DFT (r2SCAN) predicts that a Mg6PtAg2(10-10) slab (space group P-3m1, trigonal) (8.1 Å thick film) has a calculated band-gap energy of 0.00 eV.
SOGGA predicts that Zn substituting for Ag (site 6 of 7) in Pd5Ag7Sn3Sb (space group Pm) (1 in 14) (remark: doubtful: it includes the strain energy of another functional's geometry) has a ΔE_sub of -0.25 eV.
vdW-DF2 gives a freestanding sheet of ordered In0.5Ga0.5Se0.75Te0.25 (space group Pm, monoclinic) (thickness of 3 layers) a cleaving energy of 0.17 J/m2.
DFT (r2SCAN) gives a neutral S vacancy in NaZnSO4F (space group C2/c) (32-atom cell) a net spin magnetic moment per cell of 6 μ_B and a highest spin magnetic moment among all atomic sites of 1.483 μ_B.
r2SCAN+rVV10 predicts that a neutral Ti vacancy (15-fold site) in Ti3Fe (space group Cmcm) (24-atom cell, Fe-rich) (remark: doubtful: it includes the strain energy of another functional's geometry) has a ΔEf of 2.88 eV.
DFT (PBEsol) predicts that the (11-20) surface of ScAuSi (space group P-6m2) (6.3 Å film) has an E_surf of 1.65 J/m2.
r2SCAN+SOC gives a NiO2F(110) slab (space group C2221, orthorhombic) (4.0 Å thick film) (remark: doubtful: it includes the strain energy of another functional's geometry) an E_surf of 0.44 J/m2.
DFT (PBEsol) predicts that the V_Cu^{0} defect (site 2 of 3) in Cu3Si (space group C2/m, monoclinic) (supercell size: 32 atoms, chemical potential limit: Cu-rich) has a ΔEf of 0.80 eV.